DFT results

α-cristobalite SiO2(101) surface with 4.9 single silanol groups/nm², reaction O-SiH(NMe2)2* + NH3 → O-Si(NH2)(NMe2)2* + H2 (co-reactant's ligand exchange; following O-H* + SiH(NMe2)3 → O-SiH(NMe2)2* + HNMe2; the grafted Si is bonded to one O of the surface), lateral cell size 1.63 nm²
functional: rev-vdW-DF2//r2SCAN+rVV10
remark: r2SCAN+rVV10 missed its lab check on barriers; a higher saddle may lie on the way
E_act (adsorbed reactants → TS): 1.56 eV
TS energy relative to isolated reactants: 0.94 eV
E(TS) − E(adsorbed products): 1.02 eV